Computed values

[PBEsol] In2Ge [C2/m, no. 12] (remark: without LO-TO splitting): highest-frequency Γ mode without LO–TO splitting = 160 cm-1